Simulation summary

## trigonal HfUPbS6 (No. 163)
r²SCAN+rVV10 results
main component V_zz of the EFG tensor at S: 2.74 ×10²¹ V/m²
asymmetry parameter of the electric field gradient at S: 0.36
absolute value of the nuclear quadrupole coupling constant of sulfur: 4.59 MHz
highest S NQR frequency: 2.34 MHz

## Ti2TaAlC2 (P63/mmc)
r²SCAN results
main component V_zz of the EFG tensor at Ti: 2.25 ×10²¹ V/m²
asymmetry parameter of the electric field gradient at Ti: 0.00
absolute value of the nuclear quadrupole coupling constant of titanium: 13.5 MHz
highest Ti NQR frequency: 2.88 MHz
main component V_zz of the EFG tensor at Ta: -5.60 ×10²¹ V/m²
asymmetry parameter of the electric field gradient at Ta: 0.00